DFT results

| Compound | Space group | Functional | Volume [Å³ per atom] |
|---|---|---|---|
| Sn3Si5 | R3m | GFN1-xTB (tight binding) | 26 |